First-principles data

* triclinic C14H18N2OS in P-1, no. 2: r²SCAN + spin-orbit coupling magnitude of the valence-band spin splitting 0.00 meV, linear spin-splitting coefficient for holes 0.00 eV Å, spin splitting ΔCB 0.00 meV, k-linear conduction-band spin-splitting coefficient 0.00 eV Å
* triclinic AlCl4 in P-1, no. 2: r²SCAN + spin-orbit coupling magnitude of the valence-band spin splitting 0.00 meV, linear spin-splitting coefficient for holes 0.00 eV Å, spin splitting ΔCB 0.00 meV, k-linear conduction-band spin-splitting coefficient 0.00 eV Å